DFT results

## Be3In (space group P-6m2)
PET-OMAD-S (machine-learned potential) results
lowest zone-centre optic mode frequency (negative when imaginary): 84.77 cm⁻¹

## HfNb3N4 (space group R-3m)
PET-MAD-S 1.6 (machine-learned potential) results
bulk modulus: 246 GPa

## LiAgAl2Si2 (space group P-3m1)
PBE results
formation enthalpy: 0.09 eV atom⁻¹

## HfCoRuSi2 (space group Cmme)
SCAN results
remark: doubtful: it includes the strain energy of another functional's geometry
formation enthalpy: -0.72 eV atom⁻¹

## RuIrCuNi (space group P4mm)
PBEsol results
formation enthalpy: 0.06 eV atom⁻¹

## CsLaSn2O6 (space group I-42m)
PBE results
theoretical Eg: 0.42 eV

## ordered Sc0.25Ga0.25Al0.5N (space group P-42m), (001) plane strained biaxially by +0.8%
PBE results
average volume per atom: 12.1 Å³ per atom

## Pb2SO5 (space group C2/m)
LAK results
electron effective mass m*: 0.59 m0